Computed values

PBEsol (partly with r²SCAN force constants) + T-matrix and Boltzmann transport predicts that Cr_B in c-BP (1×10²⁰ cm⁻³ of defects in the -1 charge state, neglecting phonon-carrier scattering) (remark: the same calculation in r2SCAN missed its lab check on dopants that give free carriers; from a small supercell, whose images affect the defect strongly) has a 300 K lattice thermal conductivity with phonon MFPs boundary-limited to 20 nm of 25.0 W/m-K, a 300 K lattice thermal conductivity with phonon MFPs boundary-limited to 100 nm of 52.8 W/m-K and a 300 K lattice thermal conductivity with phonon MFPs boundary-limited to 1000 nm of 90.0 W/m-K.
r²SCAN + T-matrix and Boltzmann transport predicts that Mn on Si's site in diamond cubic Si in Fd-3m (charge +1, 2 unpaired electrons, no free-carrier scattering, 1e20 defects/cm³) (remark: this method missed its lab check on dopants that give free carriers; leaves out scattering by the defect's spin or reorientation) has a κ_L (300 K, defect mass perturbation only) of 126 W/m-K and a κ_lat at 300 K with the defect modeled as a pure force-constant perturbation of 83.1 W/m-K.